Simulation summary

Within PET-OMat-S (machine-learned potential), NiAuIn2 intermetallic (space group P-3m1) is found to have a Voigt–Reuss–Hill shear modulus of 24.84 GPa, an E_Hill of 67.24 GPa, a C11 of 97.92 GPa, a C12 of 65.22 GPa, a C13 of 53.90 GPa and a C33 of 155.3 GPa.
Within LDA, rocksalt GaN (space group Fm-3m) is found to have a Voigt–Reuss–Hill shear modulus of 165.2 GPa, an E_Hill of 406.1 GPa, a C11 of 387.9 GPa, a C12 of 180.9 GPa and a C44 of 226.0 GPa. As measured, GaN (P63mc) has a shear modulus of 120 GPa (isotropic average) and a Young's modulus of 295 GPa (nanoindentation).
FrCsAgTlCl6 (space group F-43m) was studied in PET-MAD-S 1.6 (machine-learned potential), where its Voigt–Reuss–Hill shear modulus equals 15.65 GPa, its E_Hill equals 40.91 GPa, its C11 equals 60.45 GPa, its C12 equals 22.69 GPa, its C44 equals 13.81 GPa and its isotropic Poisson ratio (VRH) equals 0.307.
Within SevenNet-l3i5 (machine-learned potential), MgCrTeO6 (space group P312) is found to have a Voigt–Reuss–Hill shear modulus of 30.86 GPa, an E_Hill of 84.25 GPa, a C11 of 188.7 GPa, a C12 of 129.0 GPa, a C13 of 55.63 GPa and a C33 of 128.5 GPa.
Within PET-OMAD-S+D3(BJ) (machine-learned potential), ordered Sc0.5In0.25Al0.25N (space group C2/m) is found to have a Voigt–Reuss–Hill shear modulus of 133.3 GPa, an E_Hill of 329.2 GPa, an isotropic Poisson ratio (VRH) of 0.235, a longitudinal wave speed cL in a polycrystal of 8.245 km s⁻¹, a speed of sound (shear waves, polycrystal) of 4.854 km s⁻¹ and a Debye temperature ΘD from the average sound velocity of 730.1 K.
Within SevenNet-0 (machine-learned potential), ScAg5 (space group F-43m) is found to have a Voigt–Reuss–Hill shear modulus of 20.94 GPa, an E_Hill of 58.30 GPa, a C11 of 105.9 GPa, a C12 of 81.87 GPa, a C44 of 30.40 GPa and an isotropic Poisson ratio (VRH) of 0.392.
Zn3Pb2SiP6 (space group C2) was studied in PET-OMat-S (machine-learned potential), where its Voigt–Reuss–Hill shear modulus equals 37.23 GPa, its E_Hill equals 93.64 GPa, its isotropic Poisson ratio (VRH) equals 0.258, its longitudinal wave speed cL in a polycrystal equals 4.760 km s⁻¹, its speed of sound (shear waves, polycrystal) equals 2.720 km s⁻¹ and its Debye temperature ΘD from the average sound velocity equals 317.9 K.
Cu2CdSnTe2S2 (space group Fmm2) was studied in PET-OMat-S (machine-learned potential), where its Voigt–Reuss–Hill shear modulus equals 20.02 GPa, its E_Hill equals 53.12 GPa, its highest Γ-point phonon frequency of the simulation cell equals 272.7 cm^-1, its enthalpy of mixing ΔH_mix from the I-42m end members Cu2CdSnTe4 and Cu2CdSnS4 equals 39.11 meV per atom, its isotropic Poisson ratio (VRH) equals 0.327 and its longitudinal wave speed cL in a polycrystal equals 3.801 km s⁻¹.
Within SevenNet-0+D3(BJ) (machine-learned potential), Cs3Rb2AgSb2 (cesium rubidium silver antimonide) (space group R-3m) is found to have a Voigt–Reuss–Hill shear modulus of 6.87 GPa, an E_Hill of 17.90 GPa, a C11 of 25.38 GPa, a C12 of 10.94 GPa, a C13 of 7.80 GPa and a C33 of 32.11 GPa.
Within MACE-MPA-0+D3(BJ) (machine-learned potential), SrCd2O3 (strontium cadmium oxide) (space group Immm) is found to have a Voigt–Reuss–Hill shear modulus of 39.62 GPa, an E_Hill of 104.5 GPa, an isotropic Poisson ratio (VRH) of 0.319, a longitudinal wave speed cL in a polycrystal of 4.733 km s⁻¹, a speed of sound (shear waves, polycrystal) of 2.441 km s⁻¹ and a Debye temperature ΘD from the average sound velocity of 329.9 K.
ordered Sn2.5Ge1.5C (space group Cm) was studied in PET-OMat-S (machine-learned potential), where its Voigt–Reuss–Hill shear modulus equals 36.47 GPa, its E_Hill equals 91.39 GPa, its isotropic Poisson ratio (VRH) equals 0.253, its empirical Vickers hardness estimate equals 5.507 GPa, its longitudinal wave speed cL in a polycrystal equals 4.341 km s⁻¹ and its speed of sound (shear waves, polycrystal) equals 2.497 km s⁻¹.
Within PET-MAD-S 1.6 (machine-learned potential), HfZrRuZn intermetallic (space group I4/mmm) is found to have a Voigt–Reuss–Hill shear modulus of 41.68 GPa, an E_Hill of 112.7 GPa, a C11 of 180.6 GPa, a C12 of 97.52 GPa, a C13 of 107.2 GPa and a C33 of 153.7 GPa.
NaAlSe2 (sodium aluminum selenide) (space group I-42d) was studied in PET-OMAD-S (machine-learned potential), where its Voigt–Reuss–Hill shear modulus equals 11.09 GPa, its E_Hill equals 29.50 GPa, its C11 equals 65.19 GPa, its C12 equals 25.27 GPa, its C13 equals 25.47 GPa and its C33 equals 24.09 GPa.
ordered Ge0.2Si0.8C (space group I-4) was studied in PET-OMAD-S (machine-learned potential), where its Voigt–Reuss–Hill shear modulus equals 165.7 GPa, its E_Hill equals 391.9 GPa, its C11 equals 392.8 GPa, its C12 equals 94.28 GPa, its C13 equals 129.7 GPa and its C33 equals 358.8 GPa.
Within LDA, NbMnFeSn (space group F-43m) is found to have a Voigt–Reuss–Hill shear modulus of 112.4 GPa, an E_Hill of 291.2 GPa, a C11 of 387.9 GPa, a C12 of 161.3 GPa, a C44 of 111.8 GPa and an isotropic Poisson ratio (VRH) of 0.295.
TiCo4Ga intermetallic (space group F-43m) was studied in SevenNet-0 (machine-learned potential), where its Voigt–Reuss–Hill shear modulus equals 47.35 GPa, its E_Hill equals 129.5 GPa, its C11 equals 205.6 GPa, its C12 equals 141.1 GPa, its C44 equals 61.21 GPa and its isotropic Poisson ratio (VRH) equals 0.367.
CaRh2O6 (calcium rhodium oxide) (space group P-31m) was studied in MACE-MPA-0 (machine-learned potential), where its Voigt–Reuss–Hill shear modulus equals 37.16 GPa, its E_Hill equals 98.31 GPa, its C11 equals 197.6 GPa, its C12 equals 91.18 GPa, its C13 equals 68.52 GPa and its C33 equals 83.60 GPa.
Within PET-OMat-S (machine-learned potential), Ba2SrTeS2 (space group Cm) is found to have a Voigt–Reuss–Hill shear modulus of 21.14 GPa, an E_Hill of 53.06 GPa, a highest Γ-point phonon frequency of the simulation cell of 209.5 cm^-1, an enthalpy of mixing ΔH_mix from the P-3m1 end members Ba2SrS3 and Ba2SrTe3 of 48.97 meV per atom, an isotropic Poisson ratio (VRH) of 0.255 and a longitudinal wave speed cL in a polycrystal of 3.837 km s⁻¹.
Cs3KGaI5 (space group P1) was studied in PBEsol, where its Voigt–Reuss–Hill shear modulus equals 4.54 GPa, its E_Hill equals 11.77 GPa, its highest Γ-point phonon frequency of the simulation cell equals 107.8 cm^-1, its enthalpy of mixing ΔH_mix from the I4 end members K4GaI5 and Cs4GaI5 equals 7.283 meV per atom, its isotropic Poisson ratio (VRH) equals 0.297 and its longitudinal wave speed cL in a polycrystal equals 2.016 km s⁻¹.
Ti2Ta2C3 (titanium tantalum carbide) (space group C2/m) was studied in PET-OMat-S (machine-learned potential), where its Voigt–Reuss–Hill shear modulus equals 117.8 GPa, its E_Hill equals 298.9 GPa, its isotropic Poisson ratio (VRH) equals 0.269, its longitudinal wave speed cL in a polycrystal equals 6.228 km s⁻¹, its speed of sound (shear waves, polycrystal) equals 3.501 km s⁻¹ and its Debye temperature ΘD from the average sound velocity equals 504.0 K.
Within MACE-MPA-0 (machine-learned potential), TiAuGa intermetallic (space group F-43m) is found to have a Voigt–Reuss–Hill shear modulus of 15.40 GPa, an E_Hill of 44.04 GPa, a C11 of 122.3 GPa, a C12 of 96.68 GPa, a C44 of 17.43 GPa and an isotropic Poisson ratio (VRH) of 0.430.
Within PET-MAD-S 1.6 (machine-learned potential), ordered Mg0.4Cd0.6S0.2Se0.8 (space group Imm2) is found to have a Voigt–Reuss–Hill shear modulus of 16.49 GPa, an E_Hill of 44.61 GPa, an isotropic Poisson ratio (VRH) of 0.352, a longitudinal wave speed cL in a polycrystal of 4.010 km s⁻¹, a speed of sound (shear waves, polycrystal) of 1.914 km s⁻¹ and a Debye temperature ΘD from the average sound velocity of 213.4 K.
Within PET-OMat-S (machine-learned potential), HfSc5Ru4Ga2 intermetallic (space group I4/mmm) is found to have a Voigt–Reuss–Hill shear modulus of 62.05 GPa, an E_Hill of 158.3 GPa, a highest Γ-point phonon frequency of the simulation cell of 293.5 cm^-1, an enthalpy of mixing ΔH_mix from the P4/mmm end members Sc3Ru2Ga and Hf3Ru2Ga of -47.77 meV per atom, an isotropic Poisson ratio (VRH) of 0.276 and a longitudinal wave speed cL in a polycrystal of 5.165 km s⁻¹.
Within PBEsol, BeCuAuSiSe4 (space group I-4) is found to have a Voigt–Reuss–Hill shear modulus of 24.51 GPa, an E_Hill of 66.25 GPa, a highest Γ-point phonon frequency of the simulation cell of 493.6 cm^-1, an isotropic Poisson ratio (VRH) of 0.352, a longitudinal wave speed cL in a polycrystal of 4.157 km s⁻¹ and a speed of sound (shear waves, polycrystal) of 1.988 km s⁻¹.
Within MACE-MPA-0+D3(BJ) (machine-learned potential), CsRbPtH2 (cesium rubidium platinum hydride) (space group R3m) is found to have a Voigt–Reuss–Hill shear modulus of 4.28 GPa, an E_Hill of 11.71 GPa, a C11 of 21.68 GPa, a C12 of 13.42 GPa, a C13 of 9.61 GPa and a C33 of 23.85 GPa.
ZnZr2N (zinc zirconium nitride) (space group R-3m) was studied in PET-OMat-S (machine-learned potential), where its Voigt–Reuss–Hill shear modulus equals 71.66 GPa, its E_Hill equals 178.6 GPa, its C11 equals 249.6 GPa, its C12 equals 69.99 GPa, its C13 equals 66.99 GPa and its C33 equals 166.2 GPa.
Pb2AlNbO6 (lead aluminum niobium oxide) (space group Fm-3m) was studied in SevenNet-l3i5 (machine-learned potential), where its Voigt–Reuss–Hill shear modulus equals 78.25 GPa, its E_Hill equals 203.4 GPa, its C11 equals 253.2 GPa, its C12 equals 127.0 GPa, its C44 equals 90.38 GPa and its isotropic Poisson ratio (VRH) equals 0.299.
Within WC, TiRuFeGe (titanium ruthenium iron germanide) (space group F-43m) is found to have a Voigt–Reuss–Hill shear modulus of 117.6 GPa, an E_Hill of 303.1 GPa, a C11 of 402.5 GPa, a C12 of 156.5 GPa, a C44 of 114.2 GPa and an isotropic Poisson ratio (VRH) of 0.288.
Within PET-OMat-S (machine-learned potential), Ti4CN2 (space group I4/mmm) is found to have a Voigt–Reuss–Hill shear modulus of 131.6 GPa, an E_Hill of 328.1 GPa, a C11 of 424.6 GPa, a C12 of 116.8 GPa, a C13 of 116.2 GPa and a C33 of 394.0 GPa.
ordered HfSn0.5Ge0.5O4 (space group Cmmm) was studied in PET-OMAD-S (machine-learned potential), where its Voigt–Reuss–Hill shear modulus equals 95.45 GPa, its E_Hill equals 248.8 GPa, its isotropic Poisson ratio (VRH) equals 0.303, its longitudinal wave speed cL in a polycrystal equals 6.466 km s⁻¹, its speed of sound (shear waves, polycrystal) equals 3.437 km s⁻¹ and its Debye temperature ΘD from the average sound velocity equals 505.4 K.
Within PBEsol, Fr2MnI5Cl (space group I4mm) is found to have a Voigt–Reuss–Hill shear modulus of 5.38 GPa, an E_Hill of 13.70 GPa, a highest Γ-point phonon frequency of the simulation cell of 311.7 cm^-1, a largest on-site spin moment of 3.047 μ_B, an enthalpy of mixing ΔH_mix from the Fm-3m end members Fr2MnCl6 and Fr2MnI6 of 6.732 meV per atom and an isotropic Poisson ratio (VRH) of 0.273.
Within MACE-MPA-0 (machine-learned potential), Ta5NbTe6 (tantalum niobium telluride) (space group P-62m) (remark: doubtful: it relaxed to a cell whose proportions differ from the given one's by over 8%) is found to have a Voigt–Reuss–Hill shear modulus of 62.53 GPa, an E_Hill of 166.6 GPa, a highest Γ-point phonon frequency of the simulation cell of 173.0 cm^-1, an isotropic Poisson ratio (VRH) of 0.332, a longitudinal wave speed cL in a polycrystal of 4.586 km s⁻¹ and a speed of sound (shear waves, polycrystal) of 2.298 km s⁻¹.